Calculated properties

With DFT-PBEsol, we obtain for a Ni_Te^{×} center in Ni5InTe [#123] (28-site supercell) a DOS within ~0.4 eV of E_F of 1.062 states/eV per atom, a DOS spin polarization near E_F of -4.94 %, a net spin magnetisation per cell of 0.530 μ_B and a largest local magnetic moment (spin contribution) of 0.235 μ_B. With DFT (LDA), we obtain for a V_Mo^{×} center (site 1 of 2) in TiMo2Se6 [#156] (36-site supercell) a DOS within ~0.4 eV of E_F of 0.448 states/eV per atom. Calculations on an As_Ga^{×} center (next to 2 N) in Ga3B5N4As4 [#8] (32-site supercell) with rMS-RPBEl yield a DOS within ~0.4 eV of E_F of 0.091 states/eV per atom. With r²SCAN+D3(BJ)-ATM, we obtain for HfSc17Ge6N6 [Amm2] a DOS within ~0.4 eV of E_F of 0.589 states/eV per atom. Calculations on KSr2Nb3O9 [#164] with BEEF-vdW yield a DOS within ~0.4 eV of E_F of 0.215 states/eV per atom. With DFT (r2SCAN), we obtain for a B_C^{×} center in LaCoBC [#129] (32-site supercell) a DOS within ~0.4 eV of E_F of 0.677 states/eV per atom, a net spin magnetisation per cell of 0.000 μ_B and a largest local magnetic moment (spin contribution) of 0.000 μ_B. Calculations on a Rh_Ir center (13-fold site) in Ir3Si [#140] (1 of 24 replaced) with r²SCAN+SOC yield a DOS within ~0.4 eV of E_F of 0.559 states/eV per atom. With rMS-RPBEl, we obtain for CdAs4 [#14] a DOS within ~0.4 eV of E_F of 0.079 states/eV per atom. Calculations on a v_Zr^{×} center (site 1 of 2) in Zr3V2C5 [#166] (40-site supercell) with HSE12s yield a DOS within ~0.4 eV of E_F of 0.278 states/eV per atom. Calculations on AuAg7 [#225] with mBEEF yield a DOS within ~0.4 eV of E_F of 0.261 states/eV per atom. With DFT (r2SCAN), we obtain for Cd substituting for Ca in Ca6YSe8 [I4/mmm] (1 in 12) a DOS within ~0.4 eV of E_F of 0.423 states/eV per atom. Calculations on Sc2GeO2 [I4/mmm] with DFT (r2SCAN) yield a DOS within ~0.4 eV of E_F of 0.237 states/eV per atom.